| formula | space group | method | vibrational Helmholtz energy A$_{vib}$ at 50 K [meV/atom] | vibrational Helmholtz energy A$_{vib}$ at 100 K [meV/atom] | vibrational Helmholtz energy A$_{vib}$ at 200 K [meV/atom] | vibrational Helmholtz energy A$_{vib}$ at 298 K [meV/atom] | vibrational Helmholtz energy A$_{vib}$ at 600 K [meV/atom] | vibrational Helmholtz energy A$_{vib}$ at 1000 K [meV/atom] |
|---|---|---|---|---|---|---|---|---|
| YWN$_3$ | Ama2 | r²SCAN | 72 | 70 | 60 | 42 | -46 | -217 |